DFT results

Crystal & System & Functional & Remark & Vertical emission energy if radiative (hole capture at charge -2) [eV] & Vertical photoionization energy (hole release from charge -1) [eV] \\
\hline
m-hafnium oxide & Sn incorporated on the Hf sublattice next to a vacancy on the O sublattice (SnHf–VO), on O bonded to 3 Hf at 2.08 Å on average, magnetization 1 μB per cell at charge -1 and 0 μB per cell at charge -2 & HISS & the host also self-traps holes; such values missed their lab check & 4.97 & 6.57 \\